Relaxed structures from a DFT study of these cases:
- tris(acetylacetonato)ruthenium adsorbed on bare W(110)
- the reaction Ru(acac)3 → Ru(acac)2* + acac* (Ru(acac)3 = tris(acetylacetonato)ruthenium) on bare W(110)
- the reaction Ru(acac)3 → C15H20O6Ru* + H* (by C-H scission; Ru(acac)3 = tris(acetylacetonato)ruthenium) on bare W(110)

They can include metastable forms and reference structures, such as a clean host or a free molecule. Learned potentials proposed many of the starting structures, and made any amorphous part.

A slab (C15H21O6RuW84), relaxed in r2SCAN+rVV10 with the first 42 atoms held:
127
Lattice="12.9382 0 0 -5.9863 11.47 0 0 0 30" pbc="T T F"
W 3.862 0.273 6
W 11.586 0.819 6
W 6.373 1.366 6
W 1.159 1.912 6
W 8.883 2.458 6
W 3.669 3.004 6
W -1.545 3.55 6
W 6.18 4.096 6
W 0.966 4.643 6
W 8.69 5.189 6
W 3.476 5.735 6
W -1.738 6.281 6
W 5.986 6.827 6
W 0.772 7.374 6
W 8.497 7.92 6
W 3.283 8.466 6
W -1.931 9.012 6
W 5.793 9.558 6
W 0.579 10.104 6
W -4.635 10.651 6
W 3.09 11.197 6
W 0 0 8.235
W 7.724 0.546 8.235
W 2.51 1.092 8.235
W 10.235 1.639 8.235
W 5.021 2.185 8.235
W -0.193 2.731 8.235
W 7.531 3.277 8.235
W 2.317 3.823 8.235
W 10.042 4.37 8.235
W 4.828 4.916 8.235
W -0.386 5.462 8.235
W 7.338 6.008 8.235
W 2.124 6.554 8.235
W -3.09 7.1 8.235
W 4.635 7.647 8.235
W -0.579 8.193 8.235
W 7.145 8.739 8.235
W 1.931 9.285 8.235
W -3.283 9.832 8.235
W 4.442 10.378 8.235
W -0.772 10.924 8.235
W 3.837 0.275 10.461
W 11.586 0.824 10.47
W 6.367 1.355 10.463
W 1.149 1.916 10.48
W 8.89 2.463 10.475
W 3.662 3.003 10.466
W -1.525 3.567 10.491
W 6.176 4.089 10.464
W 0.957 4.644 10.48
W 8.691 5.203 10.483
W 3.474 5.728 10.466
W -1.734 6.282 10.524
W 5.988 6.815 10.468
W 0.776 7.38 10.501
W 8.502 7.925 10.479
W 3.304 8.456 10.454
W -1.934 9.01 10.518
W 5.801 9.554 10.464
W 0.58 10.121 10.477
W -4.638 10.65 10.469
W 3.082 11.186 10.478
W 2.512 1.093 12.618
W 10.203 1.572 12.615
W 5.001 2.187 12.621
W 7.486 3.196 12.595
W 2.322 3.824 12.624
W 4.812 4.898 12.623
W 7.3 5.977 12.622
W 2.152 6.523 12.607
W 4.656 7.632 12.603
W 7.14 8.737 12.606
W 4.497 10.364 12.626
W -0.804 10.987 12.643
W 6.949 11.468 12.621
W 7.732 0.493 12.688
W -0.193 2.731 12.652
W -3.092 7.138 12.749
W -0.521 8.264 12.691
W 2.073 9.255 12.742
W -3.3 9.815 12.748
W 9.984 4.282 12.75
W -0.381 5.547 12.82
O -0.291 9.925 14.28
C 1.018 10.47 14.533
H 0.147 2.776 14.77
C -1.482 4.31 14.784
C 9.112 5.389 14.765
H 6.95 5.847 14.822
O -3.46 6.721 14.752
O -0.689 5.441 14.879
Ru -1.565 7.285 14.902
O -2.671 9.22 14.95
C 10.04 4.338 15.022
C 1.923 9.359 14.952
C -0.756 3.115 15.348
H 2.893 9.708 15.296
H 3.254 0.385 15.355
H 6.228 0.867 15.369
H 7.403 4.241 15.44
C 7.742 5.274 15.364
H -4.364 11.207 15.405
H 11.525 2.263 15.501
H 9.623 3.45 15.481
C 6.93 0.071 15.623
C 1.506 8.159 15.602
O 0.352 7.673 15.674
H 7.913 0.517 15.788
H 3.579 7.685 16.04
C -3.415 11.236 15.954
H 2.441 6.314 16.143
C -2.86 9.857 16.065
H -0.299 3.415 16.298
C 2.574 7.38 16.332
H 7.763 5.745 16.355
H 0.622 11.052 16.551
H 2.421 0.228 16.928
O -1.897 7.106 16.992
C -2.604 9.359 17.34
H 2.446 7.547 17.406
C -2.213 8.066 17.743
H -2.819 10.047 18.146
C -2.146 7.774 19.22
H -2.534 6.774 19.408
H -1.096 7.775 19.526
H -2.685 8.505 19.819

A slab (C15H21O6RuW84, net moment 1 μB), relaxed in r2SCAN+rVV10 with the first 42 atoms held:
127
Lattice="12.9382 0 0 -5.9863 11.47 0 0 0 30" pbc="T T F"
W 3.862 0.273 6
W 11.586 0.819 6
W 6.373 1.366 6
W 1.159 1.912 6
W 8.883 2.458 6
W 3.669 3.004 6
W -1.545 3.55 6
W 6.18 4.096 6
W 0.966 4.643 6
W 8.69 5.189 6
W 3.476 5.735 6
W -1.738 6.281 6
W 5.986 6.827 6
W 0.772 7.374 6
W 8.497 7.92 6
W 3.283 8.466 6
W -1.931 9.012 6
W 5.793 9.558 6
W 0.579 10.104 6
W -4.635 10.651 6
W 3.09 11.197 6
W 0 0 8.235
W 7.724 0.546 8.235
W 2.51 1.092 8.235
W 10.235 1.639 8.235
W 5.021 2.185 8.235
W -0.193 2.731 8.235
W 7.531 3.277 8.235
W 2.317 3.823 8.235
W 10.042 4.37 8.235
W 4.828 4.916 8.235
W -0.386 5.462 8.235
W 7.338 6.008 8.235
W 2.124 6.554 8.235
W -3.09 7.1 8.235
W 4.635 7.647 8.235
W -0.579 8.193 8.235
W 7.145 8.739 8.235
W 1.931 9.285 8.235
W -3.283 9.832 8.235
W 4.442 10.378 8.235
W -0.772 10.924 8.235
W 6.352 1.361 10.445
W 8.71 5.175 10.448
W -1.731 6.261 10.447
W 0.55 10.115 10.449
W 3.853 0.27 10.466
W 11.572 0.812 10.485
W 1.159 1.91 10.474
W 8.868 2.434 10.48
W 3.672 3.012 10.466
W -1.54 3.541 10.466
W 6.184 4.102 10.472
W 0.973 4.648 10.468
W 3.483 5.743 10.49
W 5.991 6.838 10.523
W 0.776 7.378 10.476
W 8.489 7.904 10.513
W 3.279 8.467 10.51
W -1.949 8.988 10.477
W 5.798 9.563 10.5
W -4.642 10.638 10.496
W 3.062 11.189 10.49
W 2.553 1.109 12.618
W 5.046 2.162 12.612
W -0.192 2.753 12.613
W 7.526 3.256 12.617
W 2.309 3.833 12.636
W 10.041 4.329 12.598
W 4.802 4.863 12.648
W -0.4 5.461 12.618
W -0.58 8.176 12.621
W -0.795 10.894 12.601
W 7.671 0.505 12.73
W 10.282 1.657 12.662
W 7.385 5.89 12.714
W 2.106 6.519 12.658
W -3.078 7.031 12.731
W 4.591 7.565 12.742
W 1.823 9.252 12.725
W -3.279 9.86 12.654
W 4.483 10.365 12.66
W 0.056 0.055 12.757
W 7.125 8.808 12.777
O 10.035 0.371 14.293
O 6.26 7.627 14.27
O -4.281 8.982 14.278
O 4.11 9.112 14.325
C 8.663 0.389 14.698
C -3.621 7.791 14.719
C 2.728 9.186 14.735
C 6.974 6.494 14.75
C 8.431 6.622 14.777
Ru 5.889 10.243 14.768
C 2.095 10.509 14.763
O 0.465 0.052 14.937
H 2.996 0.731 15.171
H 1.984 2.177 15.308
H 8.876 5.795 15.323
H 1.175 10.479 15.338
H 5.23 5.542 15.543
H 2.763 7.218 15.584
H 8.823 2.291 15.659
H -2.026 8.859 15.655
C 2.273 1.253 15.825
C 8.46 1.285 15.888
C 6.255 5.777 15.851
C -2.735 8.063 15.901
C 2.445 8.229 15.857
C 1.086 0.388 16.023
H 7.399 1.35 16.133
H 6.76 4.84 16.085
H 1.376 8.2 16.069
H -2.167 7.168 16.156
H 9.006 0.9 16.759
H 2.777 1.502 16.758
H 6.209 6.4 16.754
H -3.329 8.371 16.771
H 2.985 8.533 16.762
O 5.71 10.116 16.829
C -5.299 11.448 17.292
C 6.529 10.658 17.639
H 1.294 0.342 18.11
C 6.248 10.396 19.092
H 6.293 9.321 19.276
H 5.23 10.715 19.323
H 6.947 10.904 19.753

A slab (C15H21O6RuW84), relaxed in r2SCAN+rVV10 with the first 42 atoms held:
127
Lattice="12.9382 0 0 -5.9863 11.47 0 0 0 30" pbc="T T F"
W 3.862 0.273 6
W 11.586 0.819 6
W 6.373 1.366 6
W 1.159 1.912 6
W 8.883 2.458 6
W 3.669 3.004 6
W -1.545 3.55 6
W 6.18 4.096 6
W 0.966 4.643 6
W 8.69 5.189 6
W 3.476 5.735 6
W -1.738 6.281 6
W 5.986 6.827 6
W 0.772 7.374 6
W 8.497 7.92 6
W 3.283 8.466 6
W -1.931 9.012 6
W 5.793 9.558 6
W 0.579 10.104 6
W -4.635 10.651 6
W 3.09 11.197 6
W 0 0 8.235
W 7.724 0.546 8.235
W 2.51 1.092 8.235
W 10.235 1.639 8.235
W 5.021 2.185 8.235
W -0.193 2.731 8.235
W 7.531 3.277 8.235
W 2.317 3.823 8.235
W 10.042 4.37 8.235
W 4.828 4.916 8.235
W -0.386 5.462 8.235
W 7.338 6.008 8.235
W 2.124 6.554 8.235
W -3.09 7.1 8.235
W 4.635 7.647 8.235
W -0.579 8.193 8.235
W 7.145 8.739 8.235
W 1.931 9.285 8.235
W -3.283 9.832 8.235
W 4.442 10.378 8.235
W -0.772 10.924 8.235
W 3.852 0.283 10.463
W 11.58 0.827 10.473
W 6.366 1.344 10.488
W 1.147 1.915 10.483
W 8.889 2.469 10.486
W 3.672 3 10.471
W -1.535 3.562 10.492
W 6.184 4.094 10.476
W 0.97 4.634 10.456
W 8.695 5.204 10.491
W 3.483 5.73 10.466
W -1.738 6.277 10.488
W 5.991 6.819 10.476
W 0.777 7.365 10.481
W 8.489 7.92 10.461
W 3.299 8.453 10.452
W -1.928 9.013 10.489
W 5.792 9.56 10.471
W 0.566 10.093 10.505
W -4.64 10.658 10.47
W 3.075 11.184 10.483
W 12.917 0.02 12.639
W 2.509 1.102 12.631
W 10.202 1.603 12.627
W 5.004 2.181 12.641
W 7.497 3.232 12.622
W 2.335 3.818 12.611
W 4.834 4.905 12.634
W 2.164 6.532 12.597
W 4.651 7.638 12.623
W 7.111 8.758 12.61
W -3.359 9.882 12.589
W 4.456 10.377 12.625
W 7.68 0.539 12.665
W -0.197 2.717 12.659
W -0.363 5.481 12.706
W 7.323 5.992 12.671
W -3.121 7.176 12.701
W -0.573 8.167 12.69
W 2.028 9.213 12.72
W -0.793 10.936 12.732
W 10.03 4.351 12.787
O -0.66 9.507 14.327
O -0.543 5.734 14.739
C 9.302 5.863 14.739
C 0.413 10.395 14.692
C -1.37 4.625 14.781
H 7.095 6.305 14.759
O -3.136 7.155 14.768
H 0.204 3.081 14.93
C 1.673 9.632 14.918
C 10.139 4.71 14.977
H 2.527 10.275 15.136
C 7.921 5.805 15.34
Ru -1.234 7.664 15.435
C -0.701 3.452 15.458
H 5.028 0.311 15.642
H 11.551 2.621 15.604
H 9.698 3.913 15.566
H 7.608 4.788 15.563
C 1.665 8.496 15.798
C 0.005 11.305 15.832
H 6.743 0.619 15.944
H 3.822 8.527 15.903
H 3.068 6.951 16.243
O 0.652 7.853 16.184
H 7.929 6.413 16.253
O -2.177 9.192 16.299
H -0.318 3.797 16.426
C 2.973 8.03 16.372
H -4.481 10.443 16.652
H -0.057 10.728 16.763
O -1.631 6.401 16.918
C -3.012 9.038 17.247
H 2.972 8.237 17.446
C -3.849 10.251 17.525
H -3.206 11.124 17.646
C -2.469 6.677 17.848
C -3.175 7.87 18.006
H 9.926 4.665 18.279
H -4.476 10.128 18.405
C -2.67 5.551 18.82
H -3.883 7.913 18.822
H -1.714 5.294 19.279
H 9.55 5.801 19.597

A slab (C15H21O6RuW84), relaxed in r2SCAN+rVV10 with the first 42 atoms held:
127
Lattice="12.9382 0 0 -5.9863 11.47 0 0 0 30" pbc="T T F"
W 3.862 0.273 6
W 11.586 0.819 6
W 6.373 1.366 6
W 1.159 1.912 6
W 8.883 2.458 6
W 3.669 3.004 6
W -1.545 3.55 6
W 6.18 4.096 6
W 0.966 4.643 6
W 8.69 5.189 6
W 3.476 5.735 6
W -1.738 6.281 6
W 5.986 6.827 6
W 0.772 7.374 6
W 8.497 7.92 6
W 3.283 8.466 6
W -1.931 9.012 6
W 5.793 9.558 6
W 0.579 10.104 6
W -4.635 10.651 6
W 3.09 11.197 6
W 0 0 8.235
W 7.724 0.546 8.235
W 2.51 1.092 8.235
W 10.235 1.639 8.235
W 5.021 2.185 8.235
W -0.193 2.731 8.235
W 7.531 3.277 8.235
W 2.317 3.823 8.235
W 10.042 4.37 8.235
W 4.828 4.916 8.235
W -0.386 5.462 8.235
W 7.338 6.008 8.235
W 2.124 6.554 8.235
W -3.09 7.1 8.235
W 4.635 7.647 8.235
W -0.579 8.193 8.235
W 7.145 8.739 8.235
W 1.931 9.285 8.235
W -3.283 9.832 8.235
W 4.442 10.378 8.235
W -0.772 10.924 8.235
W 0.952 4.657 10.449
W 3.306 8.46 10.431
W 3.86 0.286 10.494
W 11.597 0.824 10.469
W 6.381 1.351 10.497
W 1.167 1.93 10.493
W 8.892 2.467 10.467
W 3.669 3.018 10.507
W -1.545 3.55 10.48
W 6.171 4.082 10.507
W 8.683 5.179 10.483
W 3.451 5.743 10.45
W -1.742 6.281 10.471
W 5.99 6.814 10.473
W 0.777 7.387 10.479
W 8.489 7.917 10.469
W -1.927 9.019 10.476
W 5.798 9.565 10.47
W 0.578 10.1 10.517
W -4.633 10.655 10.469
W 3.098 11.189 10.478
W 0.015 0.024 12.638
W 7.817 0.594 12.626
W 10.244 1.639 12.63
W -0.194 2.731 12.639
W 10.02 4.37 12.644
W -0.386 5.462 12.616
W 2.12 6.58 12.596
W -3.115 7.102 12.633
W 4.63 7.667 12.607
W 7.13 8.743 12.64
W -3.306 9.833 12.609
W 4.465 10.386 12.628
W 2.528 1.027 12.675
W 5.06 2.127 12.711
W 7.524 3.308 12.693
W 2.323 3.837 12.718
W 4.805 5.014 12.709
W 7.349 6.045 12.652
W -0.639 8.147 12.668
W 1.99 9.247 12.707
W -0.781 10.866 12.772
O 0.762 11.311 14.222
O 3.61 1.777 14.363
O 5.998 3.038 14.411
C 1.042 9.902 14.642
C 2.926 3.006 14.7
C 5.277 4.258 14.719
H -0.372 8.224 14.744
C -0.362 9.349 14.682
C 3.817 4.167 14.789
Ru 5.526 1.193 15.347
H 3.389 4.987 15.357
H 7.026 5.272 15.436
H 1.209 2.013 15.5
C 5.99 5.09 15.748
H -2.373 7.961 15.737
C -1.306 9.843 15.664
C 1.895 2.817 15.783
H 2.778 10.372 15.821
H 1.306 3.731 15.883
H 5.498 6.058 15.853
H -3.379 9.409 15.934
C 1.842 9.819 15.917
H 2.09 8.767 16.078
O 7.298 1.194 16.236
C -2.41 8.962 16.167
O -1.24 10.986 16.205
H 2.36 2.573 16.74
H 6.017 4.591 16.723
O 4.668 2.212 16.818
H 1.288 10.192 16.785
H 9.589 2.179 16.954
H -2.33 8.908 17.256
C 7.55 1.746 17.357
C 8.999 1.7 17.739
H 9.328 0.659 17.792
C 5.254 2.52 17.914
C 6.607 2.34 18.202
H 3.916 4.075 18.489
H 9.188 2.191 18.691
C 4.35 3.17 18.921
H 3.522 2.496 19.152
H 6.96 2.711 19.154
H 4.876 3.425 19.837

A slab (C15H21O6RuW84), relaxed in r2SCAN+rVV10 with the first 42 atoms held:
127
Lattice="12.9382 0 0 -5.9863 11.47 0 0 0 30" pbc="T T F"
W 3.862 0.273 6
W 11.586 0.819 6
W 6.373 1.366 6
W 1.159 1.912 6
W 8.883 2.458 6
W 3.669 3.004 6
W -1.545 3.55 6
W 6.18 4.096 6
W 0.966 4.643 6
W 8.69 5.189 6
W 3.476 5.735 6
W -1.738 6.281 6
W 5.986 6.827 6
W 0.772 7.374 6
W 8.497 7.92 6
W 3.283 8.466 6
W -1.931 9.012 6
W 5.793 9.558 6
W 0.579 10.104 6
W -4.635 10.651 6
W 3.09 11.197 6
W 0 0 8.235
W 7.724 0.546 8.235
W 2.51 1.092 8.235
W 10.235 1.639 8.235
W 5.021 2.185 8.235
W -0.193 2.731 8.235
W 7.531 3.277 8.235
W 2.317 3.823 8.235
W 10.042 4.37 8.235
W 4.828 4.916 8.235
W -0.386 5.462 8.235
W 7.338 6.008 8.235
W 2.124 6.554 8.235
W -3.09 7.1 8.235
W 4.635 7.647 8.235
W -0.579 8.193 8.235
W 7.145 8.739 8.235
W 1.931 9.285 8.235
W -3.283 9.832 8.235
W 4.442 10.378 8.235
W -0.772 10.924 8.235
W 11.563 0.826 10.439
W -1.525 3.549 10.448
W 0.986 4.634 10.445
W 3.856 0.279 10.477
W 6.37 1.36 10.472
W 1.143 1.915 10.464
W 8.883 2.462 10.476
W 3.664 2.989 10.486
W 6.179 4.101 10.488
W 8.685 5.204 10.5
W 3.485 5.735 10.479
W -1.737 6.265 10.499
W 5.996 6.843 10.499
W 0.782 7.358 10.483
W 8.481 7.927 10.485
W 3.285 8.463 10.472
W -1.915 8.992 10.462
W 5.791 9.571 10.491
W 0.57 10.096 10.49
W -4.648 10.654 10.478
W 3.08 11.185 10.474
W 7.71 0.525 12.647
W 10.22 1.616 12.605
W -0.207 2.732 12.576
W 7.482 3.196 12.631
W 2.3 3.831 12.617
W 4.84 4.915 12.647
W 2.152 6.563 12.634
W 4.649 7.659 12.639
W -3.245 9.837 12.581
W 4.403 10.357 12.628
W -0.756 10.941 12.632
W 12.895 0.044 12.686
W 5.011 2.182 12.656
W 10.094 4.275 12.728
W -0.371 5.473 12.702
W 7.312 5.948 12.704
W -3.101 7.164 12.691
W -0.58 8.2 12.697
W 1.917 9.256 12.65
W 2.472 1.13 12.759
W 7.13 8.77 12.828
O 9.078 5.754 13.998
O -1.815 7.585 14.396
O -2.79 10.359 14.522
C -1.678 5.127 14.713
C -1.002 6.441 14.705
C 2.671 0.183 14.797
C 1.223 0.347 14.814
C 9.827 4.808 14.76
O 7.27 9.487 14.77
C 7.034 10.886 14.794
Ru -3.871 8.631 14.852
H 0.951 1.27 15.318
H -1.12 4.394 15.29
O 7.794 7.122 15.515
H 4.521 0.862 15.641
H 5.067 10.571 15.599
H 8.119 3.911 15.652
H 0.482 7.645 15.677
H 11.658 0.751 15.799
C 5.958 11.168 15.819
C 3.456 0.862 15.89
C 9.129 4.224 15.936
C -0.098 6.74 15.87
H 3.135 1.899 16.004
H 0.601 5.916 16.025
H 5.155 6.765 16.118
H 6.149 5.328 16.182
H 9.67 3.338 16.272
C 7.169 7.156 16.625
C 5.956 6.277 16.685
H 3.317 0.328 16.838
H 9.062 4.939 16.764
H -0.69 6.887 16.782
O -3.588 9.157 16.85
H 6.308 10.902 16.824
H 5.614 6.106 17.704
C 7.522 7.922 17.742
C -4.343 8.816 17.815
H 6.929 7.786 18.636
H -4.067 10.557 19.007
C -4.015 9.473 19.127
H -2.985 9.235 19.401
H -4.683 9.164 19.927

A slab (C15H21O6RuW84), relaxed in r2SCAN+rVV10 with the first 42 atoms held:
127
Lattice="12.9382 0 0 -5.9863 11.47 0 0 0 30" pbc="T T F"
W 3.862 0.273 6
W 11.586 0.819 6
W 6.373 1.366 6
W 1.159 1.912 6
W 8.883 2.458 6
W 3.669 3.004 6
W -1.545 3.55 6
W 6.18 4.096 6
W 0.966 4.643 6
W 8.69 5.189 6
W 3.476 5.735 6
W -1.738 6.281 6
W 5.986 6.827 6
W 0.772 7.374 6
W 8.497 7.92 6
W 3.283 8.466 6
W -1.931 9.012 6
W 5.793 9.558 6
W 0.579 10.104 6
W -4.635 10.651 6
W 3.09 11.197 6
W 0 0 8.235
W 7.724 0.546 8.235
W 2.51 1.092 8.235
W 10.235 1.639 8.235
W 5.021 2.185 8.235
W -0.193 2.731 8.235
W 7.531 3.277 8.235
W 2.317 3.823 8.235
W 10.042 4.37 8.235
W 4.828 4.916 8.235
W -0.386 5.462 8.235
W 7.338 6.008 8.235
W 2.124 6.554 8.235
W -3.09 7.1 8.235
W 4.635 7.647 8.235
W -0.579 8.193 8.235
W 7.145 8.739 8.235
W 1.931 9.285 8.235
W -3.283 9.832 8.235
W 4.442 10.378 8.235
W -0.772 10.924 8.235
W 3.871 0.294 10.484
W 11.611 0.814 10.463
W 6.395 1.39 10.474
W 1.181 1.927 10.496
W 8.91 2.455 10.47
W 3.685 3.026 10.489
W -1.542 3.528 10.48
W 6.183 4.108 10.481
W 0.956 4.647 10.47
W 8.673 5.173 10.489
W 3.439 5.741 10.459
W -1.76 6.266 10.481
W 5.972 6.817 10.478
W 0.762 7.382 10.47
W 8.485 7.899 10.484
W 3.273 8.472 10.469
W -1.932 9.012 10.467
W 5.795 9.551 10.47
W 0.581 10.119 10.473
W -4.628 10.651 10.471
W 3.105 11.207 10.474
W -0.387 5.49 12.594
W 2.1 6.577 12.64
W -3.098 7.113 12.624
W 4.629 7.7 12.613
W -0.59 8.213 12.628
W 7.15 8.736 12.629
W 1.939 9.293 12.616
W -3.283 9.833 12.623
W 4.463 10.367 12.63
W -0.778 10.915 12.596
W -5.975 11.455 12.603
W 7.729 0.536 12.692
W 2.523 1.09 12.658
W 10.255 1.594 12.729
W 5.052 2.204 12.709
W -0.188 2.734 12.656
W 7.603 3.244 12.69
W 4.77 5.032 12.673
W 2.307 3.834 12.76
W 10.101 4.387 12.759
W 7.346 6.006 12.769
H 1.143 11.41 14.523
C 8.472 1.795 14.671
C 3.404 2.389 14.68
O 7.895 3.059 14.725
H 0.021 3.243 14.696
Ru 6.04 3.976 14.739
O 10.271 4.182 14.734
O 4.499 5.295 14.732
O 4.819 2.319 14.764
C 10.763 2.91 14.763
C 3.15 4.965 14.758
H 2.295 7.023 14.754
C 9.905 1.775 14.944
O 7.298 5.633 14.899
C 2.691 3.633 14.973
H -3.161 6.545 15.148
C 7.658 0.679 15.247
H 3.351 0.29 15.258
C -0.794 2.809 15.346
H 1.774 1.101 15.366
C 2.354 6.082 15.37
H 8.621 7.864 15.388
H 10.292 0.932 15.502
C 2.851 1.228 15.502
H -0.533 1.791 15.626
H 1.822 3.523 15.613
H 1.34 5.775 15.618
H 6.812 1.092 15.799
C 9.015 6.948 15.84
H 8.26 0.014 15.863
C 7.943 5.936 15.991
H -0.739 3.469 16.221
H 2.877 6.438 16.264
H 3.044 1.455 16.557
O 5.942 3.795 16.814
H -3.437 7.176 16.786
C 7.664 5.395 17.24
C 6.704 4.434 17.6
H 8.263 5.789 18.049
C 6.539 4.088 19.055
H 6.75 3.026 19.196
H 5.498 4.247 19.344
H 7.187 4.675 19.701

A slab (C15H21O6RuW84), relaxed in r2SCAN+rVV10 with the first 42 atoms held:
127
Lattice="12.9382 0 0 -5.9863 11.47 0 0 0 30" pbc="T T F"
W 3.862 0.273 6
W 11.586 0.819 6
W 6.373 1.366 6
W 1.159 1.912 6
W 8.883 2.458 6
W 3.669 3.004 6
W -1.545 3.55 6
W 6.18 4.096 6
W 0.966 4.643 6
W 8.69 5.189 6
W 3.476 5.735 6
W -1.738 6.281 6
W 5.986 6.827 6
W 0.772 7.374 6
W 8.497 7.92 6
W 3.283 8.466 6
W -1.931 9.012 6
W 5.793 9.558 6
W 0.579 10.104 6
W -4.635 10.651 6
W 3.09 11.197 6
W 0 0 8.235
W 7.724 0.546 8.235
W 2.51 1.092 8.235
W 10.235 1.639 8.235
W 5.021 2.185 8.235
W -0.193 2.731 8.235
W 7.531 3.277 8.235
W 2.317 3.823 8.235
W 10.042 4.37 8.235
W 4.828 4.916 8.235
W -0.386 5.462 8.235
W 7.338 6.008 8.235
W 2.124 6.554 8.235
W -3.09 7.1 8.235
W 4.635 7.647 8.235
W -0.579 8.193 8.235
W 7.145 8.739 8.235
W 1.931 9.285 8.235
W -3.283 9.832 8.235
W 4.442 10.378 8.235
W -0.772 10.924 8.235
W 6.349 1.379 10.448
W 3.849 0.275 10.47
W 11.573 0.811 10.489
W 1.147 1.9 10.484
W 8.877 2.451 10.48
W 3.671 3.02 10.477
W -1.545 3.531 10.489
W 6.18 4.123 10.486
W 0.975 4.652 10.481
W 8.712 5.19 10.477
W 3.48 5.755 10.495
W -1.717 6.271 10.478
W 5.997 6.828 10.489
W 0.787 7.394 10.501
W 8.521 7.883 10.47
W 3.277 8.481 10.48
W -1.933 8.994 10.476
W 5.817 9.549 10.458
W 0.565 10.119 10.462
W -4.639 10.639 10.474
W 3.053 11.2 10.468
W 2.522 1.088 12.626
W 5.019 2.206 12.612
W -0.186 2.708 12.634
W 7.558 3.263 12.582
W 2.332 3.83 12.633
W 10.069 4.309 12.61
W -0.388 5.458 12.634
W -0.603 8.195 12.644
W -3.275 9.799 12.618
W 4.455 10.42 12.591
W -0.809 10.917 12.61
W 7.616 0.578 12.653
W 10.241 1.618 12.711
W 4.843 4.875 12.687
W 2.124 6.564 12.675
W -3.072 7.121 12.709
W 4.61 7.718 12.666
W 7.164 8.729 12.661
W 7.372 5.992 12.766
W 1.904 9.334 12.796
W -5.933 11.468 12.768
O 3.895 11.463 14.339
O 6.092 5.465 14.384
O 8.625 6.557 14.399
C 2.609 10.885 14.524
H 7.398 1.306 14.642
Ru 5.857 9.494 14.581
O 4.424 7.981 14.704
C 3.03 8.231 14.699
H 2.374 6.108 14.852
O 7.041 11.126 14.915
C 2.397 9.507 14.98
C 7.717 0.411 15.254
H 2.455 0.93 15.286
C 2.346 7.079 15.407
H 1.073 1.999 15.483
H 1.306 7.305 15.632
H 1.542 9.414 15.641
H 0.819 11.429 15.638
C 6.252 5.418 15.672
C 8.518 6.464 15.688
C 1.596 1.157 15.943
H 8.313 0.87 16.049
C -5.273 11.437 16.016
H 4.193 5.117 16.071
H -2.347 6.516 16.1
H 5.176 3.675 16.156
H -3.154 8.067 16.209
C 7.4 5.9 16.3
H 2.897 6.864 16.329
C 5.159 4.743 16.413
C -3.265 7.002 16.447
O 5.97 9.041 16.607
H 1.979 1.436 16.923
C -5.393 10.723 17.2
H 7.421 5.834 17.378
C 6.727 9.607 17.45
H 5.255 4.863 17.49
H -3.38 6.869 17.52
H -4.813 11.097 18.032
H 7.07 7.975 18.766
C 6.713 9.006 18.828
H 5.684 8.964 19.191
H 7.329 9.558 19.534

A slab (C15H21O6RuW84), relaxed in r2SCAN+rVV10 with the first 42 atoms held:
127
Lattice="12.9382 0 0 -5.9863 11.47 0 0 0 30" pbc="T T F"
W 3.862 0.273 6
W 11.586 0.819 6
W 6.373 1.366 6
W 1.159 1.912 6
W 8.883 2.458 6
W 3.669 3.004 6
W -1.545 3.55 6
W 6.18 4.096 6
W 0.966 4.643 6
W 8.69 5.189 6
W 3.476 5.735 6
W -1.738 6.281 6
W 5.986 6.827 6
W 0.772 7.374 6
W 8.497 7.92 6
W 3.283 8.466 6
W -1.931 9.012 6
W 5.793 9.558 6
W 0.579 10.104 6
W -4.635 10.651 6
W 3.09 11.197 6
W 0 0 8.235
W 7.724 0.546 8.235
W 2.51 1.092 8.235
W 10.235 1.639 8.235
W 5.021 2.185 8.235
W -0.193 2.731 8.235
W 7.531 3.277 8.235
W 2.317 3.823 8.235
W 10.042 4.37 8.235
W 4.828 4.916 8.235
W -0.386 5.462 8.235
W 7.338 6.008 8.235
W 2.124 6.554 8.235
W -3.09 7.1 8.235
W 4.635 7.647 8.235
W -0.579 8.193 8.235
W 7.145 8.739 8.235
W 1.931 9.285 8.235
W -3.283 9.832 8.235
W 4.442 10.378 8.235
W -0.772 10.924 8.235
W 3.293 8.455 10.447
W 5.794 9.554 10.449
W 3.836 0.28 10.458
W 11.586 0.821 10.468
W 6.373 1.365 10.476
W 1.15 1.912 10.466
W 8.881 2.453 10.485
W 3.664 2.996 10.464
W -1.519 3.561 10.462
W 6.186 4.101 10.481
W 0.959 4.64 10.467
W 8.689 5.206 10.487
W 3.476 5.727 10.466
W -1.735 6.29 10.533
W 5.978 6.832 10.453
W 0.768 7.376 10.508
W 8.501 7.92 10.481
W -1.937 9.001 10.527
W 0.579 10.124 10.491
W -4.628 10.647 10.492
W 3.073 11.186 10.477
W 10.195 1.563 12.612
W 4.99 2.203 12.616
W -0.185 2.703 12.632
W 2.324 3.776 12.608
W 10.055 4.259 12.646
W 2.147 6.494 12.619
W 4.683 7.652 12.597
W 7.141 8.725 12.615
W 4.475 10.351 12.618
W -0.805 10.986 12.608
W 6.892 11.46 12.598
W 7.716 0.538 12.748
W 2.53 1.107 12.677
W 7.446 3.275 12.664
W 4.786 4.901 12.651
W 7.307 6.005 12.65
W -0.547 8.258 12.706
W 2.056 9.247 12.718
W -3.371 9.833 12.743
W -0.317 5.528 12.804
W -3.082 7.165 12.822
H 3.87 6.325 13.716
O -0.235 9.924 14.266
C 7.776 4.908 14.548
C 1.103 10.359 14.493
O -3.355 11.328 14.459
C 9.227 5.206 14.608
H 7.421 1.141 14.729
H 0.215 2.564 14.66
C -1.387 4.135 14.675
H 7.601 3.82 14.778
O -0.598 5.269 14.832
O -3.395 6.539 14.801
C 10.129 4.151 14.914
Ru -1.456 7.116 14.899
C 1.941 9.253 15.003
C 7.213 0.176 15.291
C -0.667 2.951 15.25
H 9.71 3.247 15.343
H 7.153 5.445 15.273
O -2.348 8.909 15.299
H 2.936 9.566 15.301
H 11.612 2.112 15.463
H 2.738 2.172 15.507
C 1.521 8.063 15.647
C 2.596 0.056 15.743
O 0.354 7.575 15.724
H 6.254 0.383 15.774
H 8.01 0.096 16.029
H 2.525 6.228 16.063
C 2.292 1.444 16.193
H 1.211 1.592 16.176
H -0.168 3.288 16.166
H 3.581 7.654 16.207
C 2.576 7.272 16.381
C -2.7 9.256 16.469
C -3.195 10.542 16.703
H 2.644 1.618 17.209
H -3.09 7.379 17.381
H 2.352 7.301 17.45
C -2.512 8.284 17.594
H -1.458 7.995 17.658
H -3.371 10.83 17.73
H -2.829 8.692 18.551
